Relaxed structures from a DFT study of the reaction NH3(g) → NH2* + H* (dissociative adsorption; NH2 goes to the B atom and H to the N atom) at two bonded surface atoms (bare B and bare N) on clean GaN(10-10)

They can include metastable forms and reference structures, such as a clean host or a free molecule. Learned potentials proposed many of the starting structures, and made any amorphous part.

A slab (BGa47H19N49), relaxed in r2SCAN+rVV10 with the first 48 atoms held:
116
Lattice="12.7076 0 0 0 10.3482 0 0 0 22.5" pbc="T T F"
H 0 4.658 6
H 3.177 4.658 6
H 6.354 4.658 6
H 9.531 4.658 6
H 0 9.832 6
H 3.177 9.832 6
H 6.354 9.832 6
H 9.531 9.832 6
H 0 2.281 6.529
H 3.177 2.281 6.529
H 6.354 2.281 6.529
H 9.531 2.281 6.529
H 0 7.455 6.529
H 3.177 7.455 6.529
H 6.354 7.455 6.529
H 9.531 7.455 6.529
Ga 0 0 7.483
Ga 3.177 0 7.483
Ga 6.354 0 7.483
Ga 9.531 0 7.483
N 0 1.949 7.483
N 3.177 1.949 7.483
N 6.354 1.949 7.483
N 9.531 1.949 7.483
Ga 0 5.174 7.483
Ga 3.177 5.174 7.483
Ga 6.354 5.174 7.483
Ga 9.531 5.174 7.483
N 0 7.123 7.483
N 3.177 7.123 7.483
N 6.354 7.123 7.483
N 9.531 7.123 7.483
Ga 1.589 2.587 8.4
Ga 4.765 2.587 8.4
Ga 7.942 2.587 8.4
Ga 11.119 2.587 8.4
N 1.589 4.536 8.4
N 4.765 4.536 8.4
N 7.942 4.536 8.4
N 11.119 4.536 8.4
Ga 1.589 7.761 8.4
Ga 4.765 7.761 8.4
Ga 7.942 7.761 8.4
Ga 11.119 7.761 8.4
N 1.589 9.71 8.4
N 4.765 9.71 8.4
N 7.942 9.71 8.4
N 11.119 9.71 8.4
N 1.603 1.921 10.232
N 4.771 1.916 10.194
N 7.928 1.922 10.232
N 11.113 1.931 10.235
Ga 1.581 5.136 10.239
Ga 4.768 5.136 10.232
Ga 7.95 5.133 10.238
N 1.591 7.103 10.226
N 4.764 7.101 10.22
N 7.94 7.101 10.223
N 11.12 7.095 10.224
Ga 4.764 10.308 10.239
Ga 7.936 10.309 10.245
Ga 11.119 10.314 10.246
Ga 11.116 5.125 10.253
Ga 1.596 10.303 10.253
Ga 0.01 2.587 11.114
Ga 3.212 2.591 11.092
Ga 6.334 2.592 11.12
Ga 9.504 2.588 11.142
N 3.171 4.523 11.122
N 6.362 4.524 11.121
Ga 6.349 7.748 11.113
Ga 0 7.758 11.112
Ga 3.182 7.756 11.116
Ga 9.531 7.753 11.11
N 0.004 4.524 11.169
N 9.527 4.525 11.169
N -0.001 9.695 11.164
N 3.188 9.699 11.183
N 6.348 9.693 11.173
N 9.526 9.691 11.159
N 0.059 1.909 13.009
N 9.472 1.916 13.015
N 3.42 1.979 13.019
N 6.101 1.986 13.012
Ga 3.203 5.048 13.046
Ga 6.355 5.032 13.045
N 3.199 7.017 13.013
N 6.334 7.016 13.007
N 0.012 7.078 13.013
N 9.517 7.078 13.011
Ga 3.238 0.006 13.108
Ga 6.282 0.014 13.063
Ga 0.012 5.115 13.098
Ga 9.495 5.104 13.102
Ga 0.012 10.309 13.083
Ga 9.523 10.319 13.056
B 4.771 2.719 13.326
Ga 1.709 2.703 13.624
Ga 11.115 2.703 13.614
N 4.769 4.108 13.585
Ga 1.619 7.899 13.623
Ga 4.769 7.881 13.623
Ga 7.91 7.894 13.617
Ga 11.117 7.9 13.628
Ga 7.818 2.661 13.838
N 1.614 4.494 13.888
N 7.917 4.499 13.915
N 11.115 4.497 13.878
N 1.624 9.702 13.859
N 4.774 9.654 13.939
N 7.903 9.708 13.872
N 11.112 9.698 13.883
H 7.828 0.621 15.267
N 7.742 1.619 15.578
H 6.853 1.741 16.054
H 8.485 1.845 16.23

A slab (BGa47H19N49), relaxed in r2SCAN+rVV10 with the first 48 atoms held:
116
Lattice="12.7076 0 0 0 10.3482 0 0 0 22.5" pbc="T T F"
H 0 4.658 6
H 3.177 4.658 6
H 6.354 4.658 6
H 9.531 4.658 6
H 0 9.832 6
H 3.177 9.832 6
H 6.354 9.832 6
H 9.531 9.832 6
H 0 2.281 6.529
H 3.177 2.281 6.529
H 6.354 2.281 6.529
H 9.531 2.281 6.529
H 0 7.455 6.529
H 3.177 7.455 6.529
H 6.354 7.455 6.529
H 9.531 7.455 6.529
Ga 0 0 7.483
Ga 3.177 0 7.483
Ga 6.354 0 7.483
Ga 9.531 0 7.483
N 0 1.949 7.483
N 3.177 1.949 7.483
N 6.354 1.949 7.483
N 9.531 1.949 7.483
Ga 0 5.174 7.483
Ga 3.177 5.174 7.483
Ga 6.354 5.174 7.483
Ga 9.531 5.174 7.483
N 0 7.123 7.483
N 3.177 7.123 7.483
N 6.354 7.123 7.483
N 9.531 7.123 7.483
Ga 1.589 2.587 8.4
Ga 4.765 2.587 8.4
Ga 7.942 2.587 8.4
Ga 11.119 2.587 8.4
N 1.589 4.536 8.4
N 4.765 4.536 8.4
N 7.942 4.536 8.4
N 11.119 4.536 8.4
Ga 1.589 7.761 8.4
Ga 4.765 7.761 8.4
Ga 7.942 7.761 8.4
Ga 11.119 7.761 8.4
N 1.589 9.71 8.4
N 4.765 9.71 8.4
N 7.942 9.71 8.4
N 11.119 9.71 8.4
N 1.603 1.92 10.234
N 4.765 1.91 10.192
N 7.928 1.92 10.234
N 11.119 1.929 10.235
Ga 1.581 5.143 10.235
Ga 4.765 5.145 10.226
Ga 7.949 5.143 10.235
N 1.597 7.106 10.225
N 4.765 7.102 10.218
N 7.934 7.106 10.225
N 11.119 7.095 10.223
Ga 4.765 10.297 10.243
Ga 11.119 10.308 10.247
Ga 11.119 5.129 10.253
Ga 1.6 10.299 10.254
Ga 7.931 10.299 10.254
Ga 0.014 2.588 11.118
Ga 3.21 2.582 11.095
Ga 6.321 2.582 11.095
Ga 9.517 2.588 11.118
N 3.172 4.514 11.114
N 6.358 4.514 11.114
Ga 0.003 7.757 11.107
Ga 3.196 7.759 11.138
Ga 6.335 7.759 11.138
Ga 9.528 7.757 11.107
N 0.005 4.524 11.171
N 9.525 4.524 11.171
N 0.001 9.694 11.161
N 3.188 9.703 11.184
N 6.343 9.703 11.184
N 9.53 9.694 11.161
N 0.058 1.91 13.014
N 9.473 1.91 13.014
N 3.435 1.985 13.031
N 6.096 1.985 13.031
Ga 3.185 5.06 13.013
Ga 6.345 5.06 13.013
N 3.196 7.019 12.993
N 6.335 7.019 12.993
N 0.008 7.075 13.008
N 9.522 7.075 13.008
Ga 0.015 5.116 13.101
Ga 9.515 5.116 13.101
Ga 0.017 10.307 13.079
Ga 3.266 10.329 13.117
Ga 6.265 10.329 13.117
Ga 9.513 10.307 13.079
B 4.765 2.738 13.35
Ga 1.714 2.699 13.629
Ga 7.816 2.699 13.629
Ga 11.119 2.702 13.632
N 4.765 4.137 13.617
Ga 1.623 7.9 13.598
Ga 7.908 7.9 13.597
Ga 11.119 7.904 13.625
Ga 4.765 7.787 13.83
N 1.619 4.492 13.897
N 7.911 4.492 13.897
N 11.119 4.496 13.886
N 1.627 9.702 13.854
N 7.903 9.702 13.854
N 11.119 9.7 13.876
N 4.765 9.614 13.962
H 4.76 5.66 15.314
N 4.768 6.653 15.584
H 3.956 6.826 16.169
H 5.593 6.813 16.155
